First-principles data

Ga dangling bond (backed by three As) with added H near the interface of HfO2 on GaAs(110), 0.9 Å inside GaAs from interface 1, the top GaAs (110) surface capped by HfO2 by r2SCAN (remark: one site in one model; a lower structure may be missing; not checked against measurements) → binding energy (positive if bound) relative to interstitial H 6.4 Å into the GaAs (Fermi level at the VBM of GaAs) 1.10 eV, binding energy (positive if bound) relative to interstitial H 6.4 Å into the GaAs (Fermi level at mid-gap of GaAs) 1.95 eV, binding energy (positive if bound) relative to interstitial H 6.4 Å into the GaAs (Fermi level at the CBM of GaAs) 2.03 eV